| Formula | Space group | Functional | Remark | Result |
|---|---|---|---|---|
| MnNb2Ti | No. 71 | MACE-MPA-0 (machine-learned potential) | - | G_VRH 69.45 GPa; Young's modulus (Voigt–Reuss–Hill average) 184.2 GPa; polycrystalline Poisson's ratio ν (Hill average) 0.326; polycrystalline longitudinal elastic wave velocity vl 5.967 km s⁻¹; transverse elastic wave velocity in the polycrystal 3.031 km s⁻¹; θD from the mean sound velocity 402.6 K |
| Al7Ba2Sn | No. 115 | PET-OMat-S (machine-learned potential) | - | G_VRH 26.39 GPa; Young's modulus (Voigt–Reuss–Hill average) 67.03 GPa; C11 69.98 GPa; C12 36.09 GPa; C13 36.26 GPa; C33 81.29 GPa |
| ordered HgAs1.5P0.5 | No. 7 | DFT (PBEsol) | - | G_VRH 23.32 GPa; Young's modulus (Voigt–Reuss–Hill average) 61.03 GPa; maximum zone-centre phonon frequency ω_max of the modelled cell 347.4 cm-1; formation energy referenced to the Pna21 phases of HgP2 and HgAs2 18.72 meV/atom; polycrystalline Poisson's ratio ν (Hill average) 0.308; polycrystalline longitudinal elastic wave velocity vl 3.462 km s⁻¹ |
| AlN2Nb4Zn | No. 187 | PET-OMat-S (machine-learned potential) | doubtful: it relaxed to a cell whose proportions differ from the given one's by over 8% | G_VRH 75.25 GPa; Young's modulus (Voigt–Reuss–Hill average) 195.0 GPa; C11 235.2 GPa; C12 90.62 GPa; C13 136.7 GPa; C33 243.6 GPa |
| half-Heusler HfIrBi | F-43m | DFT-LDA | - | G_VRH 62.78 GPa; Young's modulus (Voigt–Reuss–Hill average) 166.7 GPa; C11 245.6 GPa; C12 119.1 GPa; C44 62.46 GPa; polycrystalline Poisson's ratio ν (Hill average) 0.328 |
| SrSb2HfO6 | R3 | MACE-MPA-0 (machine-learned potential) | - | G_VRH 19.06 GPa; Young's modulus (Voigt–Reuss–Hill average) 50.15 GPa; C11 102.6 GPa; C12 58.06 GPa; C13 17.81 GPa; C33 54.60 GPa |
| Cu2MgSi2Sr | No. 164 | PET-OMat-S (machine-learned potential) | - | G_VRH 44.23 GPa; Young's modulus (Voigt–Reuss–Hill average) 109.2 GPa; C11 155.9 GPa; C12 41.79 GPa; C13 31.88 GPa; C33 107.2 GPa |
| In2Ga3P2Sb3 | R3m | DFT (PBEsol) | - | G_VRH 28.31 GPa; Young's modulus (Voigt–Reuss–Hill average) 72.49 GPa; C11 94.53 GPa; C12 36.77 GPa; C13 30.44 GPa; C33 111.4 GPa |
| AlCa2O6Ta | No. 225 | MACE-MPA-0 (machine-learned potential) | - | G_VRH 93.63 GPa; Young's modulus (Voigt–Reuss–Hill average) 237.4 GPa; C11 299.9 GPa; C12 105.9 GPa; C44 91.44 GPa; maximum zone-centre phonon frequency ω_max of the modelled cell 876.2 cm-1 |
| LaRuSn | P4/nmm | PET-OMat-S (machine-learned potential) | - | G_VRH 26.64 GPa; Young's modulus (Voigt–Reuss–Hill average) 70.33 GPa; C11 128.8 GPa; C12 58.55 GPa; C13 34.76 GPa; C33 89.87 GPa |
| Al2Ti3Zn | No. 123 | MACE-MPA-0 (machine-learned potential) | - | G_VRH 66.24 GPa; Young's modulus (Voigt–Reuss–Hill average) 168.5 GPa; C11 205.4 GPa; C12 64.74 GPa; C13 101.4 GPa; C33 162.2 GPa |
| Ti3NbC2N2 | Cmmm | GFN1-xTB (tight binding) | - | G_VRH 140.4 GPa; Young's modulus (Voigt–Reuss–Hill average) 355.9 GPa; polycrystalline Poisson's ratio ν (Hill average) 0.268; polycrystalline longitudinal elastic wave velocity vl 8.153 km s⁻¹; transverse elastic wave velocity in the polycrystal 4.592 km s⁻¹; θD from the mean sound velocity 731.3 K |
| Mg2Cu3Ge | R-3m | PET-OMat-S (machine-learned potential) | - | G_VRH 47.17 GPa; Young's modulus (Voigt–Reuss–Hill average) 119.9 GPa; C11 148.1 GPa; C12 51.22 GPa; C13 53.78 GPa; C33 172.4 GPa |
| CaMgAg4 | F-43m | MACE-MPA-0 (machine-learned potential) | - | G_VRH 21.79 GPa; Young's modulus (Voigt–Reuss–Hill average) 57.89 GPa; C11 76.68 GPa; C12 46.03 GPa; C44 27.58 GPa; polycrystalline Poisson's ratio ν (Hill average) 0.329 |
| CdMg4Se4Te | No. 44 | PET-OMat-S (machine-learned potential) | - | G_VRH 15.36 GPa; Young's modulus (Voigt–Reuss–Hill average) 41.10 GPa; polycrystalline Poisson's ratio ν (Hill average) 0.338; polycrystalline longitudinal elastic wave velocity vl 4.083 km s⁻¹; transverse elastic wave velocity in the polycrystal 2.020 km s⁻¹; θD from the mean sound velocity 220.2 K |
| AsIn4PSb2 | No. 82 | DFT (PBEsol) | - | G_VRH 24.26 GPa; Young's modulus (Voigt–Reuss–Hill average) 62.81 GPa; maximum zone-centre phonon frequency ω_max of the modelled cell 298.5 cm-1; formation energy referenced to the I-42d phases of In2AsSb and In2PSb 0.734 meV/atom; polycrystalline Poisson's ratio ν (Hill average) 0.294; empirical-model Hv 3.664 GPa |
| barium orthostannate | No. 70 | SevenNet-l3i5 (machine-learned potential) | - | G_VRH 21.49 GPa; Young's modulus (Voigt–Reuss–Hill average) 57.91 GPa; polycrystalline Poisson's ratio ν (Hill average) 0.348; polycrystalline longitudinal elastic wave velocity vl 4.214 km s⁻¹; transverse elastic wave velocity in the polycrystal 2.036 km s⁻¹; θD from the mean sound velocity 247.2 K |
| WMnCrAl | F-43m | HSE06 hybrid DFT | doubtful | G_VRH 58.77 GPa; Young's modulus (Voigt–Reuss–Hill average) 152.5 GPa; C11 157.4 GPa; C12 109.5 GPa; C44 105.6 GPa; polycrystalline Poisson's ratio ν (Hill average) 0.297 |
| GeSc2Te | No. 160 | PET-OMat-S (machine-learned potential) | - | G_VRH 33.62 GPa; Young's modulus (Voigt–Reuss–Hill average) 85.94 GPa; energy relative to the P63/mmc phase 80.97 meV/atom; polycrystalline Poisson's ratio ν (Hill average) 0.278; polycrystalline longitudinal elastic wave velocity vl 4.653 km s⁻¹; transverse elastic wave velocity in the polycrystal 2.580 km s⁻¹ |
| Ga2SSe2 | No. 8 | PET-OMAD-S (machine-learned potential) | - | G_VRH 17.95 GPa; Young's modulus (Voigt–Reuss–Hill average) 45.09 GPa; polycrystalline Poisson's ratio ν (Hill average) 0.256; polycrystalline longitudinal elastic wave velocity vl 3.416 km s⁻¹; transverse elastic wave velocity in the polycrystal 1.957 km s⁻¹; θD from the mean sound velocity 226.5 K |
| Na2TiO3 | Imm2 | PET-MAD-S 1.6 (machine-learned potential) | - | G_VRH 48.98 GPa; Young's modulus (Voigt–Reuss–Hill average) 118.2 GPa; polycrystalline Poisson's ratio ν (Hill average) 0.206; polycrystalline longitudinal elastic wave velocity vl 6.265 km s⁻¹; transverse elastic wave velocity in the polycrystal 3.812 km s⁻¹; θD from the mean sound velocity 553.1 K |
| AuO2Rh | No. 194 | SevenNet-l3i5 (machine-learned potential) | - | G_VRH 38.55 GPa; Young's modulus (Voigt–Reuss–Hill average) 107.2 GPa; C11 195.4 GPa; C12 119.6 GPa; C13 144.6 GPa; C33 318.0 GPa |
| Cd2S3SeSn2 | No. 160 | DFT (PBEsol) | - | G_VRH 28.47 GPa; Young's modulus (Voigt–Reuss–Hill average) 75.15 GPa; C11 106.5 GPa; C12 50.62 GPa; C13 53.93 GPa; C33 95.49 GPa |
| Ba2InSb2Tl | No. 8 | PET-OMat-S+D3(BJ) (machine-learned potential) | - | G_VRH 15.54 GPa; Young's modulus (Voigt–Reuss–Hill average) 39.65 GPa; maximum zone-centre phonon frequency ω_max of the modelled cell 139.6 cm-1; formation energy referenced to the P63mc phases of BaTlSb and BaInSb 4.993 meV/atom; polycrystalline Poisson's ratio ν (Hill average) 0.276; polycrystalline longitudinal elastic wave velocity vl 2.857 km s⁻¹ |
| PtTa7 | No. 139 | MACE-MPA-0 (machine-learned potential) | - | G_VRH 64.33 GPa; Young's modulus (Voigt–Reuss–Hill average) 177.3 GPa; C11 342.4 GPa; C12 183.9 GPa; C13 209.4 GPa; C33 290.8 GPa |
| InO6Sc3 | No. 148 | MACE-MPA-0 (machine-learned potential) | - | G_VRH 69.06 GPa; Young's modulus (Voigt–Reuss–Hill average) 181.0 GPa; C11 257.4 GPa; C12 103.5 GPa; C13 119.6 GPa; C33 231.8 GPa |
| AgAl3As2Te2 | No. 115 | PET-OMAD-S (machine-learned potential) | - | G_VRH 22.84 GPa; Young's modulus (Voigt–Reuss–Hill average) 60.43 GPa; C11 93.94 GPa; C12 29.87 GPa; C13 45.79 GPa; C33 81.30 GPa |
| Cd2Mg4Se5Te | No. 1 | PET-OMAD-S (machine-learned potential) | - | G_VRH 12.76 GPa; Young's modulus (Voigt–Reuss–Hill average) 35.02 GPa; maximum zone-centre phonon frequency ω_max of the modelled cell 283.1 cm-1; formation energy referenced to the Cmc21 phases of Mg2CdTe3 and Mg2CdSe3 7.387 meV/atom; polycrystalline Poisson's ratio ν (Hill average) 0.372; polycrystalline longitudinal elastic wave velocity vl 3.867 km s⁻¹ |
| AgMo3 | No. 10 | EAM (force field) | - | G_VRH 88.56 GPa; Young's modulus (Voigt–Reuss–Hill average) 229.2 GPa; polycrystalline Poisson's ratio ν (Hill average) 0.294; polycrystalline longitudinal elastic wave velocity vl 5.508 km s⁻¹; transverse elastic wave velocity in the polycrystal 2.974 km s⁻¹; θD from the mean sound velocity 388.9 K |
| HfRuTe | No. 216 | DFT (PBEsol) | - | G_VRH 65.34 GPa; Young's modulus (Voigt–Reuss–Hill average) 172.4 GPa; C11 251.7 GPa; C12 113.3 GPa; C44 62.87 GPa; polycrystalline Poisson's ratio ν (Hill average) 0.320 |
| AgCa2IO6 | No. 146 | DFT (PBEsol) | - | G_VRH 25.92 GPa; Young's modulus (Voigt–Reuss–Hill average) 67.42 GPa; C11 157.1 GPa; C12 94.85 GPa; C13 31.04 GPa |
| Ag3Cd2Sr | No. 191 | MACE-MPA-0 (machine-learned potential) | - | G_VRH 22.37 GPa; Young's modulus (Voigt–Reuss–Hill average) 57.97 GPa; C11 72.74 GPa; C12 28.48 GPa; C13 34.53 GPa; C33 89.58 GPa |